Computed values

## L12 Ag3In, -0.5% [111] uniaxial strain
LAK results
remark: doubtful: the k-mesh, or the interpolation on it, may be too coarse
E_strained − E_unstrained: 0.019 meV atom⁻¹
uniaxial stress σ (positive in tension): -0.134 GPa

## ScSnSbTe4 [R3m], +1% uniaxial strain along [0001]
optB88-vdW results
E_strained − E_unstrained: 0.378 meV atom⁻¹
uniaxial stress σ (positive in tension): 0.395 GPa

## MgSiO3 post-perovskite [Cmcm], -1% uniaxial strain along [010]
PET-OMat-S+D3(BJ) (machine-learned potential) results
E_strained − E_unstrained: 0.967 meV atom⁻¹
uniaxial stress σ (positive in tension): -3.814 GPa

## β-HgS [#216], under +3.6% shear between [110] and [001]
r²SCAN results
E_strained − E_unstrained: 2.357 meV atom⁻¹
shear stress: 0.816 GPa

## rock-salt PbSe [Fm-3m], +5.4% shear strain between [001] and [110]
optB88-vdW results
E_strained − E_unstrained: 4.528 meV atom⁻¹
shear stress: 0.901 GPa

## zinc-blende CdS, -1.5% [111] uniaxial strain
Stillinger-Weber (force field) results
E_strained − E_unstrained: 1.959 meV atom⁻¹
uniaxial stress σ (positive in tension): -1.684 GPa

## chalcopyrite CuGaTe2, +3% [100] uniaxial strain
PBEsol results
E_strained − E_unstrained: 3.603 meV atom⁻¹
uniaxial stress σ (positive in tension): 1.480 GPa

## GaPO4 [#82], uniaxially strained by +1.5% along [110], zero transverse strain
MACE-MPA-0 (machine-learned potential) results
E_strained − E_unstrained: 0.472 meV atom⁻¹
uniaxial stress σ (positive in tension): 0.624 GPa

## InGa2P2Sb [#44], -0.75% [010] uniaxial strain
LDA results
E_strained − E_unstrained: 0.469 meV atom⁻¹
uniaxial stress σ (positive in tension): -0.790 GPa

## LaAuSe2 [#58], -4.5% (010) biaxial strain
PET-OMat-S+D3(BJ) (machine-learned potential) results
E_strained − E_unstrained: 11.50 meV atom⁻¹
direction-averaged in-plane stress σip (positive for tension): -1.570 GPa

## Cd2HgS2Te [#44], +3% biaxial (010) strain at constant perpendicular cell length
PET-OMat-S (machine-learned potential) results
E_strained − E_unstrained: 16.05 meV atom⁻¹
direction-averaged in-plane stress σip (positive for tension): 2.722 GPa

## NbIr [P4/mmm], -0.8% biaxial strain in the (110) plane
PET-OMAD-S (machine-learned potential) results
E_strained − E_unstrained: 1.559 meV atom⁻¹
direction-averaged in-plane stress σip (positive for tension): -2.276 GPa

## gamma-InSe [R3m], -2% biaxial strain in the (0001) plane
r2SCAN+D3(BJ) results
E_strained − E_unstrained: 6.732 meV atom⁻¹
direction-averaged in-plane stress σip (positive for tension): -1.854 GPa

## LaPtSbO6 [#149], +1.6% (0001) biaxial strain
MACE-MPA-0 (machine-learned potential) results
E_strained − E_unstrained: 4.744 meV atom⁻¹
direction-averaged in-plane stress σip (positive for tension): 3.339 GPa

## delafossite YCuO2 [R-3m], -1% uniaxial strain along [11-20]
PET-MAD-S 1.6+D3(BJ) (machine-learned potential) results
E_strained − E_unstrained: 0.725 meV atom⁻¹
uniaxial stress σ (positive in tension): -1.537 GPa

## HfTi2SiC4 [#156], +0.8% (0001) biaxial strain
PET-OMat-S+D3(BJ) (machine-learned potential) results
E_strained − E_unstrained: 0.729 meV atom⁻¹
direction-averaged in-plane stress σip (positive for tension): 1.104 GPa

## InVO4 [Cmcm], -0.8% uniaxial strain along [100]
PET-OMat-S+D3(BJ) (machine-learned potential) results
E_strained − E_unstrained: 0.403 meV atom⁻¹
uniaxial stress σ (positive in tension): -1.112 GPa

## CdHfO3 [#148], +2.4% biaxial (10-10) strain at constant perpendicular cell length
PET-OMAD-S (machine-learned potential) results
E_strained − E_unstrained: 13.96 meV atom⁻¹
direction-averaged in-plane stress σip (positive for tension): 6.828 GPa

## Zn4SSe2Te [I-42m], -2% uniaxial strain along [001]
PET-OMAD-S (machine-learned potential) results
E_strained − E_unstrained: 1.220 meV atom⁻¹
uniaxial stress σ (positive in tension): -0.835 GPa

## LiO [P-62m], +3% uniaxial strain along [1-100]
LDA results
E_strained − E_unstrained: 3.341 meV atom⁻¹
uniaxial stress σ (positive in tension): 4.722 GPa

## rock-salt NaCl [#225], +2.4% (110) biaxial strain
rSCAN results
E_strained − E_unstrained: 2.147 meV atom⁻¹
direction-averaged in-plane stress σip (positive for tension): 0.960 GPa

## Al3B2As5 [#160], +1.2% (10-10) biaxial strain
MS0 results
E_strained − E_unstrained: 3.559 meV atom⁻¹
direction-averaged in-plane stress σip (positive for tension): 2.449 GPa

## SC16 GaAs, uniaxially strained by +3% along [001], zero transverse strain
PBEsol results
E_strained − E_unstrained: 6.852 meV atom⁻¹
uniaxial stress σ (positive in tension): 3.468 GPa

## BeO [#216], -3% (001) biaxial strain
PET-OMat-S (machine-learned potential) results
E_strained − E_unstrained: 14.61 meV atom⁻¹
direction-averaged in-plane stress σip (positive for tension): -11.40 GPa